Calculated properties

formula  theory  remark  step-edge diffusion hop rate per path along the lower side of the step at 25 °C [s⁻¹]  step-edge diffusion hop rate per path along the lower side of the step at 100 °C [s⁻¹]  step-edge diffusion hop rate per path along the lower side of the step at 250 °C [s⁻¹]  step-edge diffusion hop rate per path along the lower side of the step at 400 °C [s⁻¹]
single Ru adatom at a square-microfacet (A-type) step on Ru(0001) with Co occupying every third site along its edge  transition-state theory on RPBE with PBEsol's prefactor  the same calculation in r2SCAN+rVV10 missed its lab check on barriers; functionals disagree on its spin; the added element's arrangement is assumed  4.9e-09  8.8e-05  6.2  3000
a single Al adatom at a B step (with a triangular microfacet) of Au(111)  transition-state theory on RPBE with r²SCAN+rVV10's prefactor  the same calculation in r2SCAN+rVV10 missed its lab check on barriers; the adatom is metastable, as it's lower once it enters or rearranges the surface; only a scale, as the barrier is under 3 kT  3.3e+11  5.4e+11  9.3e+11  1.3e+12